Calculated properties

compound	space group	system	theory	remark	result
orthorhombic Cu₂GeSe₃	Imm2	Cl_Se (next to 3 Cu and 1 Ge), 1 out of 15	hybrid DFT (HSE06)	-	electronic DOS in a window of about ±0.4 eV centered on the Fermi energy 0.214 states/eV per atom
(10-10)-oriented trigonal Sc₂ZrN₃ surface	P-3m1	11.0 Å thick film	DFT (PBEsol)	-	E_surf 3.0 J/m^2
tetragonal Zr₆AuAg	I4/mmm	V_Au⁰, 32-atom host supercell, chemical potentials taken from the elemental phases	DFT (PBEsol)	-	defect formation energy 2.5 eV
YCo2Si2	I4/mmm	(100) surface, 7.7 Å film	PET-OMat-S (machine-learned potential)	-	E_surf 2.0 J/m^2
hexagonal MnCuGa	P6₃/mmc	-	DFT (r2SCAN)	-	cell spin magnetic moment 44.43 μ_B; maximum spin magnetic moment on a single atom 3.860 μ_B
monoclinic Mg₅NiO₆	C2/m	V_O⁰ (site 2 of 2), 36-atom supercell	PBEsol+DMFT	-	largest screened d-shell local moment in the paramagnetic phase 1.898 μ_B; largest instantaneous d-electron local moment 1.926 μ_B
Cs2Rb2HgBi2	R-3m	(11-20) surface, 6.4 Å film	DFT (r2SCAN)	-	ionization energy 2.0 eV
(110)-oriented tetragonal Sc₅PdGa₄ surface	P4/mmm	9.4 Å thick film	BEEF-vdW	doubtful: it includes the strain energy of another functional's geometry	E_surf 1.2 J/m^2